Simulation summary

1. oxygen vacancy with an added nitrogen atom near the interface of monoclinic HfO$_2$(001) deposited on amorphous SiO$_2$, 0.5 Å inside the m-HfO$_2$ layer, measured from interface 2: HSE06 (remark: one site in one model; involves a charge at which the stack's own anions bond to each other; this method missed its lab check) Fermi level above the monoclinic HfO$_2$ VBM at which charge states +2 and +1 have equal formation energy 0.95 eV, Fermi level above the monoclinic HfO$_2$ VBM at which charge states +2 and 0 have equal formation energy 1.00 eV, Fermi level above the monoclinic HfO$_2$ VBM at which charge states +1 and 0 have equal formation energy 1.04 eV